Relaxed structures from a DFT study of the fcc Ir(111) / 3.5 H atoms per nm² / fcc Ir(111) junction

They can include metastable forms and reference structures, such as a clean host or a free molecule. Learned potentials proposed many of the starting structures, and made any amorphous part.

The stack (H2Ir90), relaxed in r2SCAN under constraints:
92
Lattice="8.1564 0 0 -4.0782 7.0637 0 0 0 34" pbc="T T F"
Ir 0 1.57 6.5
Ir 2.719 1.57 6.5
Ir 5.438 1.57 6.5
Ir -1.359 3.924 6.5
Ir 1.359 3.924 6.5
Ir 4.078 3.924 6.5
Ir -2.719 6.279 6.5
Ir 0 6.279 6.5
Ir 2.719 6.279 6.5
Ir 1.359 0.785 8.72
Ir 4.078 0.785 8.72
Ir 6.797 0.785 8.72
Ir 0 3.139 8.72
Ir 2.719 3.139 8.72
Ir 5.438 3.139 8.72
Ir -1.359 5.494 8.72
Ir 1.359 5.494 8.72
Ir 4.078 5.494 8.72
Ir 2.717 0 10.918
Ir 5.437 0 10.918
Ir 1.359 2.353 10.919
Ir 4.077 2.354 10.917
Ir 6.795 2.353 10.92
Ir -0.001 4.709 10.92
Ir 2.719 4.708 10.92
Ir 5.435 4.708 10.92
Ir 4.077 7.063 10.914
Ir -0.001 1.606 13.13
Ir -2.688 6.26 13.129
Ir 2.684 6.26 13.13
Ir 2.724 1.573 13.153
Ir 5.43 1.573 13.153
Ir -1.362 3.922 13.158
Ir 1.359 3.922 13.157
Ir 4.077 3.915 13.152
Ir -0.002 6.28 13.158
H 0.005 0.011 14.263
Ir 1.392 0.803 15.41
Ir 4.077 0.783 15.38
Ir 6.762 0.802 15.41
Ir -0.002 3.147 15.388
Ir 2.717 3.139 15.381
Ir 5.437 3.14 15.381
Ir -1.354 5.491 15.387
Ir 1.351 5.492 15.386
Ir 4.076 5.458 15.401
Ir -0.002 0.035 17.602
Ir 2.723 0.001 17.617
Ir 5.428 0.001 17.617
Ir 4.075 2.346 17.616
Ir 1.357 2.353 17.623
Ir 6.793 2.353 17.622
Ir -2.688 4.69 17.593
Ir -0.003 4.71 17.623
Ir 2.682 4.69 17.593
H 4.068 5.48 18.739
Ir 2.715 1.57 19.846
Ir 5.436 1.57 19.846
Ir -0.002 6.276 19.846
Ir -0.003 1.578 19.851
Ir -1.357 3.92 19.85
Ir 1.35 3.92 19.85
Ir 4.075 3.886 19.873
Ir -2.689 6.296 19.873
Ir 2.683 6.296 19.874
Ir 1.355 0.784 22.084
Ir 4.075 0.784 22.083
Ir 6.795 0.784 22.083
Ir -0.003 3.138 22.087
Ir 2.714 3.139 22.084
Ir 5.435 3.139 22.084
Ir -1.363 5.492 22.086
Ir 1.357 5.492 22.086
Ir 4.075 5.493 22.09
Ir 1.355 2.353 24.283
Ir 4.074 2.353 24.283
Ir 6.793 2.353 24.283
Ir -0.004 4.708 24.283
Ir 2.715 4.708 24.283
Ir 5.433 4.708 24.283
Ir -1.364 7.062 24.283
Ir 1.355 7.062 24.283
Ir 4.074 7.062 24.283
Ir -0.004 1.568 26.503
Ir 2.715 1.568 26.503
Ir 5.433 1.568 26.503
Ir -1.364 3.923 26.503
Ir 1.355 3.923 26.503
Ir 4.074 3.923 26.503
Ir -2.723 6.277 26.503
Ir -0.004 6.277 26.503
Ir 2.715 6.277 26.503

The stack (H2Ir90), relaxed in r2SCAN under constraints:
92
Lattice="8.1564 0 0 -4.0782 7.0637 0 0 0 34" pbc="T T F"
Ir 0 1.57 6.5
Ir 2.719 1.57 6.5
Ir 5.438 1.57 6.5
Ir -1.359 3.924 6.5
Ir 1.359 3.924 6.5
Ir 4.078 3.924 6.5
Ir -2.719 6.279 6.5
Ir 0 6.279 6.5
Ir 2.719 6.279 6.5
Ir 1.359 0.785 8.72
Ir 4.078 0.785 8.72
Ir 6.797 0.785 8.72
Ir 0 3.139 8.72
Ir 2.719 3.139 8.72
Ir 5.438 3.139 8.72
Ir -1.359 5.494 8.72
Ir 1.359 5.494 8.72
Ir 4.078 5.494 8.72
Ir 1.358 2.355 10.92
Ir 4.078 2.355 10.918
Ir 6.796 2.354 10.913
Ir 0 4.708 10.92
Ir 2.718 4.709 10.918
Ir 5.436 4.708 10.92
Ir -1.361 7.063 10.918
Ir 1.36 7.063 10.918
Ir 4.076 7.063 10.92
Ir 0.03 1.551 13.13
Ir 5.405 1.551 13.131
Ir -1.361 3.96 13.13
Ir 2.717 1.571 13.157
Ir 1.364 3.927 13.153
Ir 4.07 3.926 13.152
Ir -2.721 6.278 13.156
Ir 0 6.277 13.157
Ir 2.716 6.271 13.152
H -1.353 2.355 14.276
Ir 6.793 0.747 15.409
Ir 1.366 0.78 15.387
Ir 4.07 0.78 15.386
Ir 2.718 3.136 15.381
Ir 0.03 3.157 15.411
Ir 5.403 3.155 15.409
Ir -1.361 5.502 15.387
Ir 1.356 5.496 15.381
Ir 4.078 5.494 15.374
Ir 0 0.036 17.595
Ir 2.723 0.003 17.618
Ir 5.427 0.003 17.617
Ir 4.076 2.344 17.617
Ir 1.359 2.351 17.623
Ir 6.792 2.352 17.63
Ir -2.688 4.691 17.595
Ir -0.004 4.711 17.623
Ir 2.684 4.689 17.593
H 4.068 5.486 18.726
Ir 2.715 1.57 19.846
Ir 5.436 1.569 19.848
Ir -0.002 6.276 19.846
Ir -0.001 1.575 19.852
Ir -1.356 3.921 19.852
Ir 1.351 3.92 19.851
Ir 4.075 3.887 19.874
Ir -2.691 6.295 19.873
Ir 2.685 6.295 19.874
Ir 1.355 0.784 22.086
Ir 4.076 0.783 22.085
Ir 6.795 0.784 22.083
Ir -0.003 3.138 22.085
Ir 2.715 3.138 22.084
Ir 5.435 3.138 22.083
Ir -1.363 5.491 22.086
Ir 1.356 5.491 22.084
Ir 4.075 5.492 22.091
Ir 1.355 2.352 24.284
Ir 4.074 2.352 24.284
Ir 6.793 2.352 24.284
Ir -0.004 4.707 24.284
Ir 2.715 4.707 24.284
Ir 5.434 4.707 24.284
Ir -1.363 7.061 24.284
Ir 1.355 7.061 24.284
Ir 4.074 7.061 24.284
Ir -0.004 1.567 26.504
Ir 2.715 1.567 26.504
Ir 5.434 1.567 26.504
Ir -1.363 3.922 26.504
Ir 1.355 3.922 26.504
Ir 4.074 3.922 26.504
Ir -2.723 6.277 26.504
Ir -0.004 6.277 26.504
Ir 2.715 6.277 26.504

The stack (H2Ir90), relaxed in r2SCAN under constraints:
92
Lattice="8.1564 0 0 -4.0782 7.0637 0 0 0 34" pbc="T T F"
Ir 0 1.57 6.5
Ir 2.719 1.57 6.5
Ir 5.438 1.57 6.5
Ir -1.359 3.924 6.5
Ir 1.359 3.924 6.5
Ir 4.078 3.924 6.5
Ir -2.719 6.279 6.5
Ir 0 6.279 6.5
Ir 2.719 6.279 6.5
Ir 1.359 0.785 8.72
Ir 4.078 0.785 8.72
Ir 6.797 0.785 8.72
Ir 0 3.139 8.72
Ir 2.719 3.139 8.72
Ir 5.438 3.139 8.72
Ir -1.359 5.494 8.72
Ir 1.359 5.494 8.72
Ir 4.078 5.494 8.72
Ir 2.718 0 10.92
Ir 5.437 0 10.92
Ir 8.155 0 10.919
Ir 1.358 2.354 10.919
Ir 4.077 2.354 10.918
Ir 6.796 2.354 10.921
Ir -0.001 4.708 10.921
Ir 2.717 4.709 10.917
Ir 5.437 4.708 10.918
Ir 0 1.568 13.147
Ir 2.718 1.569 13.149
Ir 5.434 1.569 13.148
Ir -1.362 3.925 13.148
Ir 1.359 3.924 13.148
Ir 4.076 3.924 13.148
Ir -2.719 6.278 13.149
Ir -0.002 6.278 13.149
Ir 2.717 6.276 13.148
Ir 1.357 0.785 15.368
Ir 4.077 0.786 15.37
Ir 6.797 0.783 15.359
Ir 0 3.138 15.36
Ir 2.717 3.14 15.368
Ir 5.433 3.141 15.366
Ir -1.362 5.493 15.37
Ir 1.36 5.492 15.369
Ir 4.076 5.492 15.368
Ir 1.396 2.34 17.576
Ir 4.068 2.359 17.604
Ir 6.762 2.371 17.552
Ir 0 4.742 17.584
Ir 2.722 4.704 17.6
Ir 5.426 4.711 17.604
Ir -4.049 7.036 17.576
Ir 1.328 7.043 17.583
Ir -1.362 7.062 17.61
H 6.815 0.825 18.723
H -0.042 3.082 18.718
Ir 2.724 1.562 19.843
Ir 4.077 3.923 19.838
Ir -2.712 6.274 19.843
Ir -0.008 6.28 19.847
Ir 0.03 1.55 19.895
Ir 5.397 1.582 19.871
Ir -1.392 3.949 19.871
Ir 1.385 3.941 19.864
Ir 2.715 6.244 19.865
Ir 1.359 0.782 22.088
Ir 4.077 0.782 22.087
Ir 6.794 0.783 22.093
Ir -0.003 3.139 22.094
Ir 2.717 3.137 22.085
Ir 5.436 3.137 22.086
Ir -1.36 5.492 22.087
Ir 1.356 5.493 22.085
Ir 4.077 5.493 22.085
Ir 1.357 2.352 24.285
Ir 4.075 2.352 24.285
Ir 6.794 2.352 24.285
Ir -0.003 4.707 24.285
Ir 2.716 4.707 24.285
Ir 5.435 4.707 24.285
Ir -1.362 7.061 24.285
Ir 1.357 7.061 24.285
Ir 4.075 7.061 24.285
Ir -0.003 1.567 26.505
Ir 2.716 1.567 26.505
Ir 5.435 1.567 26.505
Ir -1.362 3.922 26.505
Ir 1.357 3.922 26.505
Ir 4.075 3.922 26.505
Ir -2.722 6.276 26.505
Ir -0.003 6.276 26.505
Ir 2.716 6.276 26.505

The stack (H2Ir90), relaxed in r2SCAN under constraints:
92
Lattice="8.1564 0 0 -4.0782 7.0637 0 0 0 34" pbc="T T F"
Ir 0 1.57 6.5
Ir 2.719 1.57 6.5
Ir 5.438 1.57 6.5
Ir -1.359 3.924 6.5
Ir 1.359 3.924 6.5
Ir 4.078 3.924 6.5
Ir -2.719 6.279 6.5
Ir 0 6.279 6.5
Ir 2.719 6.279 6.5
Ir 1.359 0.785 8.72
Ir 4.078 0.785 8.72
Ir 6.797 0.785 8.72
Ir 0 3.139 8.72
Ir 2.719 3.139 8.72
Ir 5.438 3.139 8.72
Ir -1.359 5.494 8.72
Ir 1.359 5.494 8.72
Ir 4.078 5.494 8.72
Ir 1.359 2.356 10.918
Ir 4.077 2.354 10.914
Ir 6.795 2.356 10.919
Ir -2.718 4.708 10.921
Ir -0.001 4.709 10.918
Ir 2.716 4.708 10.92
Ir -1.359 7.063 10.919
Ir 1.357 7.062 10.92
Ir 4.077 7.062 10.92
Ir -0.002 1.571 13.15
Ir 2.687 1.552 13.131
Ir 5.466 1.551 13.129
Ir 4.076 3.959 13.128
Ir -1.356 3.927 13.153
Ir 1.353 3.926 13.153
Ir -2.72 6.276 13.157
Ir -0.002 6.271 13.154
Ir 2.716 6.276 13.158
H 4.093 2.369 14.289
Ir 4.075 0.747 15.419
Ir 1.383 0.763 15.368
Ir 6.771 0.762 15.368
Ir -0.001 3.176 15.362
Ir 2.691 3.16 15.414
Ir 5.463 3.161 15.415
Ir -1.365 5.494 15.391
Ir 1.362 5.493 15.391
Ir 4.077 5.494 15.391
H -0.008 1.564 16.511
Ir 4.075 2.35 17.636
Ir -0.004 4.714 17.632
Ir 2.714 4.709 17.628
Ir 5.435 4.71 17.628
Ir -1.358 7.06 17.633
Ir 1.351 7.059 17.633
Ir 1.388 2.37 17.655
Ir 6.762 2.37 17.656
Ir 4.075 7.026 17.656
Ir -0.003 1.569 19.863
Ir 2.715 1.566 19.858
Ir 5.436 1.566 19.857
Ir -1.361 3.925 19.856
Ir 1.355 3.925 19.856
Ir 4.075 3.925 19.857
Ir -2.72 6.278 19.856
Ir -0.003 6.277 19.858
Ir 2.714 6.278 19.856
Ir 1.357 0.783 22.087
Ir 4.075 0.784 22.084
Ir 6.792 0.783 22.087
Ir -0.004 3.139 22.085
Ir 2.716 3.138 22.084
Ir 5.433 3.138 22.085
Ir -1.364 5.492 22.084
Ir 1.356 5.493 22.084
Ir 4.074 5.491 22.087
Ir 1.355 2.352 24.285
Ir 4.074 2.352 24.285
Ir 6.792 2.352 24.285
Ir -0.005 4.707 24.285
Ir 2.714 4.707 24.285
Ir 5.433 4.707 24.285
Ir -1.364 7.062 24.285
Ir 1.355 7.062 24.285
Ir 4.074 7.062 24.285
Ir -0.005 1.568 26.505
Ir 2.714 1.568 26.505
Ir 5.433 1.568 26.505
Ir -1.364 3.922 26.505
Ir 1.355 3.922 26.505
Ir 4.074 3.922 26.505
Ir -2.723 6.277 26.505
Ir -0.005 6.277 26.505
Ir 2.714 6.277 26.505

The stack (H2Ir90), relaxed in r2SCAN under constraints:
92
Lattice="8.1564 0 0 -4.0782 7.0637 0 0 0 34" pbc="T T F"
Ir 0 1.57 6.5
Ir 2.719 1.57 6.5
Ir 5.438 1.57 6.5
Ir -1.359 3.924 6.5
Ir 1.359 3.924 6.5
Ir 4.078 3.924 6.5
Ir -2.719 6.279 6.5
Ir 0 6.279 6.5
Ir 2.719 6.279 6.5
Ir 1.359 0.785 8.72
Ir 4.078 0.785 8.72
Ir 6.797 0.785 8.72
Ir 0 3.139 8.72
Ir 2.719 3.139 8.72
Ir 5.438 3.139 8.72
Ir -1.359 5.494 8.72
Ir 1.359 5.494 8.72
Ir 4.078 5.494 8.72
Ir 2.717 -0.001 10.921
Ir 5.438 0 10.921
Ir 1.358 2.355 10.919
Ir 4.077 2.354 10.919
Ir 6.796 2.354 10.913
Ir -0.001 4.708 10.921
Ir 2.716 4.709 10.917
Ir 5.437 4.708 10.918
Ir 4.076 7.063 10.919
Ir 0.033 1.548 13.126
Ir 5.403 1.552 13.134
Ir 4.071 3.927 13.146
Ir -1.364 3.961 13.132
Ir 2.72 1.57 13.158
Ir 1.363 3.93 13.154
Ir -2.72 6.275 13.158
Ir 0 6.277 13.156
Ir 2.714 6.271 13.153
H -1.269 2.321 14.241
Ir 6.789 0.748 15.421
Ir 1.366 0.779 15.398
Ir 4.071 0.775 15.391
Ir 2.69 3.117 15.362
Ir 5.435 3.139 15.391
Ir 0.027 3.162 15.422
Ir -1.356 5.504 15.392
Ir 1.35 5.498 15.385
Ir 4.082 5.529 15.361
H 4.005 3.978 16.563
Ir -0.002 0.007 17.632
Ir 2.713 0 17.629
Ir 5.434 0.003 17.627
Ir 1.35 2.347 17.632
Ir 6.798 2.35 17.64
Ir -0.007 4.706 17.628
Ir 4.076 2.315 17.652
Ir -2.688 4.725 17.653
Ir 2.678 4.728 17.658
Ir -0.002 1.568 19.859
Ir 2.714 1.569 19.856
Ir 5.434 1.568 19.858
Ir -1.363 3.923 19.858
Ir 1.355 3.922 19.858
Ir 4.075 3.923 19.864
Ir -2.724 6.279 19.856
Ir -0.004 6.278 19.856
Ir 2.716 6.279 19.857
Ir 1.355 0.784 22.086
Ir 4.074 0.783 22.087
Ir 6.792 0.784 22.084
Ir -0.004 3.139 22.084
Ir 2.713 3.138 22.086
Ir 5.434 3.138 22.085
Ir -1.363 5.493 22.087
Ir 1.354 5.493 22.086
Ir 4.074 5.494 22.086
Ir 1.354 2.353 24.285
Ir 4.073 2.353 24.285
Ir 6.791 2.353 24.285
Ir -0.006 4.708 24.285
Ir 2.713 4.708 24.285
Ir 5.432 4.708 24.285
Ir -1.365 7.062 24.285
Ir 1.354 7.062 24.285
Ir 4.073 7.062 24.285
Ir -0.006 1.568 26.505
Ir 2.713 1.568 26.505
Ir 5.432 1.568 26.505
Ir -1.365 3.923 26.505
Ir 1.354 3.923 26.505
Ir 4.073 3.923 26.505
Ir -2.724 6.277 26.505
Ir -0.006 6.277 26.505
Ir 2.713 6.277 26.505

The stack (H2Ir89), relaxed in r2SCAN under constraints:
91
Lattice="8.1564 0 0 -4.0782 7.0637 0 0 0 34" pbc="T T F"
Ir 0 1.57 6.5
Ir 2.719 1.57 6.5
Ir 5.438 1.57 6.5
Ir -1.359 3.924 6.5
Ir 1.359 3.924 6.5
Ir 4.078 3.924 6.5
Ir -2.719 6.279 6.5
Ir 0 6.279 6.5
Ir 2.719 6.279 6.5
Ir 1.359 0.785 8.72
Ir 4.078 0.785 8.72
Ir 6.797 0.785 8.72
Ir 0 3.139 8.72
Ir 2.719 3.139 8.72
Ir 5.438 3.139 8.72
Ir -1.359 5.494 8.72
Ir 1.359 5.494 8.72
Ir 4.078 5.494 8.72
Ir 0.001 0.002 10.918
Ir 2.72 0.001 10.91
Ir 1.359 2.353 10.921
Ir 4.076 2.355 10.912
Ir 6.794 2.353 10.92
Ir -2.717 4.709 10.918
Ir -0.001 4.709 10.921
Ir 2.718 4.709 10.919
Ir 1.359 7.061 10.913
Ir 2.718 1.564 13.15
Ir 5.421 1.56 13.148
Ir 4.077 3.931 13.144
Ir -2.754 6.258 13.124
Ir -0.005 6.281 13.15
Ir 2.724 6.275 13.144
Ir -0.009 1.557 13.155
Ir -1.375 3.923 13.155
Ir 1.373 3.932 13.153
H -3.035 6.098 14.972
Ir 2.76 3.145 15.34
Ir 1.384 5.528 15.341
Ir 1.318 0.78 15.377
Ir 4.072 0.782 15.356
Ir 6.799 0.781 15.359
Ir 0.005 3.142 15.356
Ir 5.436 3.143 15.359
Ir -1.384 5.461 15.377
H 3.037 4.89 15.749
Ir 5.45 0.001 17.561
Ir -1.345 2.363 17.569
Ir 1.358 2.359 17.568
Ir 4.086 2.366 17.561
Ir 0.003 4.706 17.568
Ir 2.751 4.729 17.591
Ir 5.431 4.712 17.572
Ir -1.375 7.055 17.565
Ir 4.077 7.057 17.572
Ir 0.002 1.567 19.794
Ir 2.717 1.572 19.787
Ir 5.441 1.572 19.789
Ir -1.362 3.928 19.794
Ir 1.36 3.925 19.798
Ir 4.077 3.922 19.793
Ir -2.72 6.278 19.793
Ir 0.001 6.277 19.787
Ir 2.716 6.279 19.793
Ir 1.36 0.784 22.023
Ir 4.077 0.785 22.016
Ir 6.795 0.783 22.023
Ir -0.003 3.138 21.991
Ir 2.72 3.138 22.025
Ir 5.435 3.139 22.023
Ir -1.36 5.495 22.023
Ir 1.358 5.496 22.025
Ir 4.077 5.494 22.018
Ir 1.358 2.354 24.218
Ir 4.077 2.354 24.218
Ir 6.796 2.354 24.218
Ir -0.002 4.708 24.218
Ir 2.717 4.708 24.218
Ir 5.436 4.708 24.218
Ir -1.361 7.063 24.218
Ir 1.358 7.063 24.218
Ir 4.077 7.063 24.218
Ir -0.002 1.569 26.438
Ir 2.717 1.569 26.438
Ir 5.436 1.569 26.438
Ir -1.361 3.924 26.438
Ir 1.358 3.924 26.438
Ir 4.077 3.924 26.438
Ir -2.72 6.278 26.438
Ir -0.002 6.278 26.438
Ir 2.717 6.278 26.438

The stack (H2Ir90), relaxed in r2SCAN under constraints:
92
Lattice="8.1564 0 0 -4.0782 7.0637 0 0 0 34" pbc="T T F"
Ir 0 1.57 6.5
Ir 2.719 1.57 6.5
Ir 5.438 1.57 6.5
Ir -1.359 3.924 6.5
Ir 1.359 3.924 6.5
Ir 4.078 3.924 6.5
Ir -2.719 6.279 6.5
Ir 0 6.279 6.5
Ir 2.719 6.279 6.5
Ir 1.359 0.785 8.72
Ir 4.078 0.785 8.72
Ir 6.797 0.785 8.72
Ir 0 3.139 8.72
Ir 2.719 3.139 8.72
Ir 5.438 3.139 8.72
Ir -1.359 5.494 8.72
Ir 1.359 5.494 8.72
Ir 4.078 5.494 8.72
Ir 1.356 2.354 10.907
Ir 4.078 2.354 10.901
Ir 6.793 2.354 10.906
Ir -0.003 4.709 10.906
Ir 2.716 4.708 10.912
Ir 5.436 4.707 10.899
Ir -1.361 7.059 10.901
Ir 1.358 7.063 10.914
Ir 4.075 7.062 10.912
Ir 2.753 1.549 13.112
Ir -0.038 1.585 13.139
Ir 1.327 3.95 13.139
Ir 4.109 3.942 13.142
Ir -2.719 6.244 13.142
Ir 5.445 1.564 13.169
Ir -1.358 3.925 13.174
Ir 0.009 6.275 13.169
Ir 2.713 6.282 13.166
H 1.372 0.805 14.277
H 2.713 3.104 14.274
Ir 5.437 0.001 15.418
Ir 6.791 2.363 15.424
Ir -2.712 4.706 15.429
Ir -0.009 4.712 15.424
Ir 2.722 4.742 15.444
Ir 4.051 7.046 15.445
Ir 4.115 2.342 15.452
Ir 1.33 2.372 15.473
Ir -1.329 7.04 15.451
Ir 4.078 0.786 17.646
Ir 6.798 0.787 17.644
Ir -0.002 3.142 17.647
Ir 5.437 3.142 17.65
Ir -1.361 5.494 17.649
Ir 1.359 5.494 17.644
Ir 4.081 5.492 17.645
Ir 1.361 0.784 17.654
Ir 2.721 3.139 17.654
Ir -0.002 1.57 19.87
Ir 2.72 1.569 19.871
Ir 5.439 1.569 19.868
Ir -1.358 3.925 19.868
Ir 1.358 3.926 19.87
Ir 4.079 3.926 19.87
Ir -2.719 6.277 19.869
Ir 0.002 6.279 19.868
Ir 2.718 6.279 19.869
Ir 0.002 0.001 22.096
Ir 2.72 0.001 22.098
Ir 5.439 0.001 22.096
Ir -1.358 2.355 22.098
Ir 1.361 2.355 22.095
Ir 4.079 2.355 22.098
Ir -2.718 4.71 22.1
Ir 0.001 4.709 22.098
Ir 2.72 4.71 22.096
Ir 1.36 0.786 24.297
Ir 4.079 0.786 24.297
Ir 6.798 0.786 24.297
Ir 0.001 3.14 24.297
Ir 2.72 3.14 24.297
Ir 5.439 3.14 24.297
Ir -1.358 5.495 24.297
Ir 1.36 5.495 24.297
Ir 4.079 5.495 24.297
Ir 0.001 1.57 26.517
Ir 2.72 1.57 26.517
Ir 5.439 1.57 26.517
Ir -1.358 3.925 26.517
Ir 1.36 3.925 26.517
Ir 4.079 3.925 26.517
Ir -2.718 6.279 26.517
Ir 0.001 6.279 26.517
Ir 2.72 6.279 26.517

The stack (H2Ir89), relaxed in r2SCAN under constraints:
91
Lattice="8.1564 0 0 -4.0782 7.0637 0 0 0 34" pbc="T T F"
Ir 0 1.57 6.5
Ir 2.719 1.57 6.5
Ir 5.438 1.57 6.5
Ir -1.359 3.924 6.5
Ir 1.359 3.924 6.5
Ir 4.078 3.924 6.5
Ir -2.719 6.279 6.5
Ir 0 6.279 6.5
Ir 2.719 6.279 6.5
Ir 1.359 0.785 8.72
Ir 4.078 0.785 8.72
Ir 6.797 0.785 8.72
Ir 0 3.139 8.72
Ir 2.719 3.139 8.72
Ir 5.438 3.139 8.72
Ir -1.359 5.494 8.72
Ir 1.359 5.494 8.72
Ir 4.078 5.494 8.72
Ir -0.001 0.003 10.919
Ir 2.722 0 10.908
Ir 5.431 0 10.908
Ir 1.359 2.354 10.921
Ir 4.077 2.356 10.914
Ir 6.795 2.353 10.921
Ir -2.718 4.709 10.919
Ir -0.001 4.707 10.922
Ir 2.715 4.708 10.92
Ir -2.738 6.26 13.119
Ir 2.733 6.262 13.119
Ir -0.002 1.561 13.152
Ir 2.726 1.562 13.152
Ir 5.426 1.561 13.15
Ir -1.376 3.92 13.158
Ir 1.373 3.921 13.159
Ir 4.077 3.923 13.152
Ir -0.002 6.281 13.151
H -3.007 6.123 14.972
H 3.004 6.122 14.974
Ir 1.348 0.806 15.381
Ir 4.077 0.786 15.356
Ir 6.808 0.806 15.381
Ir -0.002 3.144 15.356
Ir 2.751 3.173 15.362
Ir 5.403 3.172 15.361
Ir -1.381 5.466 15.379
Ir 1.379 5.466 15.379
Ir -1.356 2.362 17.572
Ir 1.352 2.362 17.571
Ir 4.076 2.371 17.558
Ir -0.002 4.707 17.572
Ir 2.741 4.718 17.565
Ir 5.412 4.717 17.565
Ir 4.075 7.048 17.576
Ir -1.376 7.055 17.569
Ir 1.371 7.057 17.569
Ir -0.002 1.569 19.793
Ir 2.715 1.573 19.787
Ir 5.438 1.573 19.788
Ir -1.367 3.928 19.791
Ir 1.365 3.93 19.79
Ir 4.075 3.925 19.795
Ir -2.721 6.28 19.794
Ir -0.002 6.277 19.788
Ir 2.718 6.279 19.795
Ir 1.357 0.786 22.023
Ir 4.076 0.786 22.014
Ir 6.794 0.786 22.023
Ir -0.003 3.142 21.985
Ir 2.718 3.14 22.025
Ir 5.434 3.14 22.024
Ir -1.362 5.497 22.025
Ir 1.356 5.498 22.025
Ir 4.076 5.495 22.018
Ir 2.715 0.001 24.217
Ir 5.434 0.001 24.217
Ir 8.153 0.001 24.217
Ir 1.356 2.355 24.217
Ir 4.074 2.355 24.217
Ir 6.793 2.355 24.217
Ir -0.004 4.71 24.217
Ir 2.715 4.71 24.217
Ir 5.434 4.71 24.217
Ir -0.004 1.571 26.437
Ir 2.715 1.571 26.437
Ir 5.434 1.571 26.437
Ir -1.363 3.925 26.437
Ir 1.356 3.925 26.437
Ir 4.074 3.925 26.437
Ir -2.723 6.28 26.437
Ir -0.004 6.28 26.437
Ir 2.715 6.28 26.437

The stack (H2Ir89), relaxed in r2SCAN under constraints:
91
Lattice="8.1564 0 0 -4.0782 7.0637 0 0 0 34" pbc="T T F"
Ir 0 1.57 6.5
Ir 2.719 1.57 6.5
Ir 5.438 1.57 6.5
Ir -1.359 3.924 6.5
Ir 1.359 3.924 6.5
Ir 4.078 3.924 6.5
Ir -2.719 6.279 6.5
Ir 0 6.279 6.5
Ir 2.719 6.279 6.5
Ir 1.359 0.785 8.72
Ir 4.078 0.785 8.72
Ir 6.797 0.785 8.72
Ir 0 3.139 8.72
Ir 2.719 3.139 8.72
Ir 5.438 3.139 8.72
Ir -1.359 5.494 8.72
Ir 1.359 5.494 8.72
Ir 4.078 5.494 8.72
Ir 2.72 0 10.916
Ir 5.437 0 10.919
Ir -1.359 2.354 10.911
Ir 1.359 2.354 10.916
Ir 4.075 2.351 10.915
Ir -2.719 4.712 10.915
Ir -0.003 4.708 10.919
Ir 2.721 4.707 10.919
Ir 4.078 7.063 10.917
Ir 0.016 1.561 13.14
Ir 5.435 1.577 13.144
Ir -1.368 3.922 13.143
Ir 1.361 3.907 13.146
Ir 4.082 3.921 13.144
Ir -2.712 6.302 13.15
Ir 2.735 6.286 13.147
Ir 2.698 1.551 13.15
Ir -0.013 6.286 13.156
Ir 6.786 0.804 15.334
Ir -0.023 3.139 15.335
Ir 2.736 3.106 15.337
Ir 4.116 5.497 15.336
Ir 4.037 0.772 15.352
Ir 5.435 3.142 15.353
Ir -1.368 5.537 15.353
Ir 1.361 5.493 15.354
H 0.286 0.168 15.744
H 1.358 2.026 15.741
Ir 0.024 0.004 17.594
Ir -1.351 2.35 17.561
Ir 1.367 2.332 17.594
Ir 4.075 2.338 17.556
Ir -2.707 4.719 17.556
Ir 0.014 4.712 17.563
Ir 2.718 4.709 17.564
Ir 1.362 7.05 17.562
Ir -1.358 7.062 17.559
Ir -0.001 1.57 19.787
Ir 2.724 1.569 19.787
Ir 5.441 1.565 19.784
Ir -1.354 3.924 19.784
Ir 1.365 3.926 19.796
Ir 4.082 3.923 19.783
Ir -2.716 6.275 19.789
Ir -0.001 6.28 19.79
Ir 2.722 6.275 19.795
Ir 1.362 0.782 22.014
Ir 4.08 0.784 22.018
Ir 6.801 0.785 22.019
Ir 0.002 3.135 22.019
Ir 2.722 3.138 22.02
Ir 5.441 3.137 22.013
Ir -1.359 5.492 22.018
Ir 1.359 5.494 21.99
Ir 4.082 5.491 22.019
Ir -1.357 2.352 24.213
Ir 1.362 2.352 24.213
Ir 4.081 2.352 24.213
Ir -2.716 4.706 24.213
Ir 0.003 4.706 24.213
Ir 2.722 4.706 24.213
Ir -4.075 7.061 24.213
Ir -1.357 7.061 24.213
Ir 1.362 7.061 24.213
Ir 0.003 1.567 26.433
Ir 2.722 1.567 26.433
Ir 5.44 1.567 26.433
Ir -1.357 3.921 26.433
Ir 1.362 3.921 26.433
Ir 4.081 3.921 26.433
Ir -2.716 6.276 26.433
Ir 0.003 6.276 26.433
Ir 2.722 6.276 26.433
